triclinic Bi<sub>3</sub>V<sub>16</sub>O<sub>32</sub> in P1, no. 1 was studied in r2SCAN+U, where its logarithmic derivative of the magnetic moment with respect to volume equals 0.16 and its bulk modulus −V(∂P/∂V) equals 150 GPa.
Within r2SCAN meta-GGA, quaternary Heusler CrFeCoGa in F-43m is found to have a logarithmic derivative of the magnetic moment with respect to volume of 1.88 and a bulk modulus −V(∂P/∂V) of 132 GPa.
Within r2SCAN meta-GGA, monoclinic CrAsP in C2/m, no. 12 is found to have a logarithmic derivative of the magnetic moment with respect to volume of 4.09 and a bulk modulus −V(∂P/∂V) of 79.5 GPa.
Within r2SCAN meta-GGA, Fe3IrAl4 in Pmmm is found to have a logarithmic derivative of the magnetic moment with respect to volume of 1.92 and a bulk modulus −V(∂P/∂V) of 129 GPa.
orthorhombic Ti<sub>4</sub>NiRu<sub>3</sub> in Pmmm, no. 47 was studied in r2SCAN meta-GGA, where its logarithmic derivative of the magnetic moment with respect to volume equals 1.25 and its bulk modulus −V(∂P/∂V) equals 210 GPa.
monoclinic NiP<sub>2</sub>O<sub>6</sub> in C2/c, no. 15 was studied in r2SCAN+U, where its logarithmic derivative of the magnetic moment with respect to volume equals -0.02 and its bulk modulus −V(∂P/∂V) equals 74.7 GPa.
orthorhombic YCo<sub>3</sub>Ga<sub>2</sub> in Cmmm, no. 65 was studied in r2SCAN meta-GGA, where its logarithmic derivative of the magnetic moment with respect to volume equals 1.83 and its bulk modulus −V(∂P/∂V) equals 115 GPa.
Ti5VCo6 in Immm was studied in r2SCAN meta-GGA, where its logarithmic derivative of the magnetic moment with respect to volume equals 1.67 and its bulk modulus −V(∂P/∂V) equals 167 GPa.
Within r2SCAN meta-GGA, tetragonal Mg<sub>2</sub>FeRh<sub>5</sub>B<sub>2</sub> in P4/mbm, no. 127 is found to have a logarithmic derivative of the magnetic moment with respect to volume of 0.46 and a bulk modulus −V(∂P/∂V) of 198 GPa.
Within r2SCAN meta-GGA, GdMoC2 in Pnma is found to have a logarithmic derivative of the magnetic moment with respect to volume of 0.03 and a bulk modulus −V(∂P/∂V) of 197 GPa.
orthorhombic GdOsB<sub>2</sub> in Pnma, no. 62 was studied in r2SCAN meta-GGA, where its logarithmic derivative of the magnetic moment with respect to volume equals 0.05 and its bulk modulus −V(∂P/∂V) equals 209 GPa.
cubic VWMoCr in F-43m, no. 216 was studied in r2SCAN meta-GGA, where its logarithmic derivative of the magnetic moment with respect to volume equals 11.6 and its bulk modulus −V(∂P/∂V) equals 186 GPa.